Computed values

C4H14CuK2N6O8 (space group P21/c) was studied in r²SCAN+rVV10, where its 3p orbital population per K atom (occupied states) equals 6.0, its VBM-referenced center of mass of the occupied K 3p partial DOS equals -12.83 eV, its 3d orbital population per Cu atom (occupied states) equals 9.3, its VBM-referenced center of mass of the occupied Cu 3d partial DOS equals -2.50 eV, its 2p orbital population per C atom (occupied states) equals 1.5 and its VBM-referenced center of mass of the occupied C 2p partial DOS equals -6.93 eV.
Within r²SCAN+rVV10, C16H14Cl2N2O2 (space group P21/c) is found to have a 2p orbital population per N atom (occupied states) of 3.7, a VBM-referenced center of mass of the occupied N 2p partial DOS of -5.73 eV, a 3p orbital population per Cl atom (occupied states) of 5.1 and a VBM-referenced center of mass of the occupied Cl 3p partial DOS of -3.20 eV.
Ti₆FeSn₂ (space group P-62m) was studied in DFT-r2SCAN, where its 5p orbital population per Sn atom (occupied states) equals 3.2 and its tin 5p band centre (filled states only, Fermi level at zero) equals -3.01 eV.
Within DFT-r2SCAN, MnIn₂AlS₆ (space group C2/c) is found to have a 3d orbital population per Mn atom (occupied states) of 5.2, a VBM-referenced center of mass of the occupied Mn 3d partial DOS of -3.14 eV, a 5s orbital population per In atom (occupied states) of 0.9, a VBM-referenced center of mass of the occupied In 5s partial DOS of -6.63 eV, a 5p orbital population per In atom (occupied states) of 1.5 and a 3p orbital population per Al atom (occupied states) of 1.7.
C₂₄H₂₄CoN₆O₄ (space group P-1) was studied in r²SCAN+rVV10, where its 2p orbital population per N atom (occupied states) equals 3.0, its VBM-referenced center of mass of the occupied N 2p partial DOS equals -5.50 eV, its 1s orbital population per H atom (occupied states) equals 0.6, its VBM-referenced center of mass of the occupied H 1s partial DOS equals -6.53 eV, its 3d orbital population per Co atom (occupied states) equals 7.2 and its VBM-referenced center of mass of the occupied Co 3d partial DOS equals -1.88 eV.
C₁₇H₁₇BrClNO₃ (space group P-1) was studied in r²SCAN+rVV10, where its 2p orbital population per N atom (occupied states) equals 3.7, its VBM-referenced center of mass of the occupied N 2p partial DOS equals -5.33 eV, its 4p orbital population per Br atom (occupied states) equals 5.0, its VBM-referenced center of mass of the occupied Br 4p partial DOS equals -3.05 eV, its 3p orbital population per Cl atom (occupied states) equals 5.1 and its VBM-referenced center of mass of the occupied Cl 3p partial DOS equals -3.76 eV.
LaYRu₂Sn₂ (space group Cm) was studied in DFT-r2SCAN, where its 5d orbital population per La atom (occupied states) equals 2.2, its lanthanum 5d band centre (filled states only, Fermi level at zero) equals -2.25 eV, its 4f orbital population per La atom (occupied states) equals 0.3, its lanthanum 4f band centre (filled states only, Fermi level at zero) equals -1.36 eV, its 4d orbital population per Y atom (occupied states) equals 1.9 and its yttrium 4d band centre (filled states only, Fermi level at zero) equals -2.14 eV.
Y2CuIn3 (space group P3m1) was studied in DFT-r2SCAN, where its 5p orbital population per In atom (occupied states) equals 2.4 and its indium 5p band centre (filled states only, Fermi level at zero) equals -2.62 eV.
Na₂AgScF₆ (space group R3) was studied in DFT-r2SCAN, where its 4d orbital population per Ag atom (occupied states) equals 10, its VBM-referenced center of mass of the occupied Ag 4d partial DOS equals -0.54 eV, its 3d orbital population per Sc atom (occupied states) equals 1.0, its VBM-referenced center of mass of the occupied Sc 3d partial DOS equals -4.26 eV, its 2p orbital population per F atom (occupied states) equals 5.7 and its VBM-referenced center of mass of the occupied F 2p partial DOS equals -3.57 eV.
tetrathallium mercury hexaiodide (space group P4/mnc) was studied in r²SCAN+rVV10, where its 6s orbital population per Tl atom (occupied states) equals 1.9, its VBM-referenced center of mass of the occupied Tl 6s partial DOS equals -4.12 eV, its 6p orbital population per Tl atom (occupied states) equals 1.0, its 5d orbital population per Hg atom (occupied states) equals 10, its VBM-referenced center of mass of the occupied Hg 5d partial DOS equals -6.52 eV and its 5p orbital population per I atom (occupied states) equals 5.3.
Nb₂Co₂Ga (space group Immm) was studied in DFT-r2SCAN, where its 4p orbital population per Ga atom (occupied states) equals 2.5 and its gallium 4p band centre (filled states only, Fermi level at zero) equals -3.49 eV.
Within r²SCAN+rVV10, Cs₂NbI₅Br (space group I4mm) is found to have a 5p orbital population per Cs atom (occupied states) of 6.0, a VBM-referenced center of mass of the occupied Cs 5p partial DOS of -8.16 eV, a 4d orbital population per Nb atom (occupied states) of 3.8, a VBM-referenced center of mass of the occupied Nb 4d partial DOS of -2.99 eV, a 5p orbital population per I atom (occupied states) of 5.4 and a VBM-referenced center of mass of the occupied I 5p partial DOS of -2.22 eV.
Within r²SCAN+rVV10, C10H8CdClN3O2 (space group P-1) is found to have a 4d orbital population per Cd atom (occupied states) of 10, a VBM-referenced center of mass of the occupied Cd 4d partial DOS of -6.71 eV, a 2p orbital population per C atom (occupied states) of 2.7, a VBM-referenced center of mass of the occupied C 2p partial DOS of -5.12 eV, a 2p orbital population per O atom (occupied states) of 4.7 and a VBM-referenced center of mass of the occupied O 2p partial DOS of -2.97 eV.
Within DFT-r2SCAN, La₂GeTaN₅ (space group Cmc2₁) is found to have a 5d orbital population per La atom (occupied states) of 1.3, a VBM-referenced center of mass of the occupied La 5d partial DOS of -2.43 eV, a 4f orbital population per La atom (occupied states) of 0.2, a VBM-referenced center of mass of the occupied La 4f partial DOS of -1.54 eV, a 4s orbital population per Ge atom (occupied states) of 0.9 and a VBM-referenced center of mass of the occupied Ge 4s partial DOS of -9.40 eV.
Within DFT-r2SCAN, Mg₄Ag₂In₃ (space group P-1) is found to have a 4d orbital population per Ag atom (occupied states) of 9.8, a silver 4d band centre (filled states only, Fermi level at zero) of -5.26 eV, a 5s orbital population per In atom (occupied states) of 1.5, an indium 5s band centre (filled states only, Fermi level at zero) of -5.62 eV, a 5p orbital population per In atom (occupied states) of 3.0 and an indium 5p band centre (filled states only, Fermi level at zero) of -3.05 eV.
Within DFT-r2SCAN, BaCaAu2 (space group P63/mmc) is found to have a 5p orbital population per Ba atom (occupied states) of 6.0, a barium 5p band centre (filled states only, Fermi level at zero) of -14.14 eV, a 5d orbital population per Au atom (occupied states) of 9.8 and a gold 5d band centre (filled states only, Fermi level at zero) of -4.62 eV.
Within DFT-r2SCAN, La₃Cu₃Ga (space group Cmcm) is found to have a 4s orbital population per Ga atom (occupied states) of 1.2, a gallium 4s band centre (filled states only, Fermi level at zero) of -6.32 eV, a 4p orbital population per Ga atom (occupied states) of 2.5 and a gallium 4p band centre (filled states only, Fermi level at zero) of -1.87 eV.
La₂FeC (space group Immm) was studied in r²SCAN+rVV10, where its 2p orbital population per C atom (occupied states) equals 3.3 and its carbon 2p band centre (filled states only, Fermi level at zero) equals -3.01 eV.
Pd3SbTe (space group Pmc21) was studied in DFT-r2SCAN, where its 5s orbital population per Te atom (occupied states) equals 1.8, its tellurium 5s band centre (filled states only, Fermi level at zero) equals -12.12 eV, its 5p orbital population per Te atom (occupied states) equals 4.1 and its tellurium 5p band centre (filled states only, Fermi level at zero) equals -3.85 eV.
gamma2-Mn5Al8 (space group R3m) was studied in DFT-r2SCAN, where its 3d orbital population per Mn atom (occupied states) equals 5.8, its manganese 3d band centre (filled states only, Fermi level at zero) equals -2.56 eV, its 3p orbital population per Al atom (occupied states) equals 2.3 and its aluminum 3p band centre (filled states only, Fermi level at zero) equals -4.09 eV.
Within r²SCAN+rVV10, C₈H₁₀MnN₄O₆ (space group P2₁/c) is found to have a 3d orbital population per Mn atom (occupied states) of 5.2, a VBM-referenced center of mass of the occupied Mn 3d partial DOS of -1.78 eV, a 2p orbital population per C atom (occupied states) of 2.4, a VBM-referenced center of mass of the occupied C 2p partial DOS of -6.09 eV, a 2p orbital population per O atom (occupied states) of 4.8 and a VBM-referenced center of mass of the occupied O 2p partial DOS of -5.01 eV.
Within r²SCAN+rVV10, TiNb₂Te₄Se₂ (space group R3m) is found to have a 5p orbital population per Te atom (occupied states) of 4.1, a tellurium 5p band centre (filled states only, Fermi level at zero) of -2.69 eV, a 4p orbital population per Se atom (occupied states) of 4.5 and a selenium 4p band centre (filled states only, Fermi level at zero) of -2.96 eV.
LaSc₂Ir₂ (space group I4/mmm) was studied in DFT-r2SCAN, where its 5d orbital population per La atom (occupied states) equals 2.0, its lanthanum 5d band centre (filled states only, Fermi level at zero) equals -2.66 eV, its 4f orbital population per La atom (occupied states) equals 0.2, its lanthanum 4f band centre (filled states only, Fermi level at zero) equals -2.13 eV, its 3d orbital population per Sc atom (occupied states) equals 1.8 and its scandium 3d band centre (filled states only, Fermi level at zero) equals -2.11 eV.
ZrNiAs (space group P-6m2) was studied in DFT-r2SCAN, where its 4p orbital population per As atom (occupied states) equals 3.8 and its arsenic 4p band centre (filled states only, Fermi level at zero) equals -4.57 eV.